{"formula": "kesterite-type copper zinc silicon selenide", "xc": "hybrid DFT (HSE06)", "calculated energy gap [eV]": 1.97, "measured": "Cu2ZnSiSe4 (orthorhombic, wurtzite-derived, Pmn21): band gap = 2.2 eV"}
{"formula": "UNBr", "sg": "P4/nmm", "xc": "hybrid DFT (HSE06)", "calculated energy gap [eV]": 1.68}
{"formula": "POF3", "sg": "Pnma", "xc": "r²SCAN+D4", "calculated energy gap [eV]": 6.85}
{"formula": "Ba₂ScUO₆", "sg": "Fm3̄m", "xc": "DFT (PBE)", "calculated energy gap [eV]": 0.87}
{"formula": "ordered Mg₀.₇₅Cd₀.₂₅S", "sg": "Pmn2₁", "xc": "hybrid DFT (HSE06)", "calculated energy gap [eV]": 3.86}
{"formula": "potassium metaphosphate (KPO₃)", "sg": "Pnma", "xc": "DFT (PBE)", "calculated energy gap [eV]": 4.83}
{"formula": "SrCdPF", "sg": "P4/nmm", "xc": "DD-r²SCANH with spin-orbit coupling", "calculated energy gap [eV]": 2.44}
{"formula": "Li8Sb2O9", "sg": "P-1", "xc": "DFT (r2SCAN)", "calculated energy gap [eV]": 3.62}
{"formula": "cesium calcium chloride (CsCaCl₃)", "sg": "I4/mcm", "xc": "r²SCAN0", "calculated energy gap [eV]": 7.91}
{"formula": "Cs2CuInBr6", "sg": "Fm-3m", "xc": "hybrid DFT (HSE06)", "calculated energy gap [eV]": 0.48}
{"formula": "PoTe₂", "sg": "P3̄m1", "xc": "hybrid DFT (HSE06)", "calculated energy gap [eV]": 0.71}
{"formula": "Li₃FeNbO₅", "sg": "C2/c", "xc": "r²SCAN+U", "calculated energy gap [eV]": 1.09}
{"formula": "Fe₂PdO₆", "sg": "P312", "xc": "r²SCAN+U", "calculated energy gap [eV]": 0.65}
{"formula": "Na₂FeScO₄", "sg": "R3̄m", "xc": "r²SCAN+U", "calculated energy gap [eV]": 2.02}
{"formula": "silver tantalate (AgTaO₃)", "sg": "Cmcm", "xc": "hybrid DFT (HSE06)", "calculated energy gap [eV]": 3.45}
{"formula": "lead hexafluorozirconate (PbZrF₆)", "sg": "Cmme", "xc": "DD-r²SCANH with spin-orbit coupling", "calculated energy gap [eV]": 7.90}